DFT results

HSE06 run on Rb₂B₂P₂S₉ (Pmn2₁) finished: computed minimum direct band gap = 3.51 eV, computed band-gap energy (incl. SOC) = 3.50 eV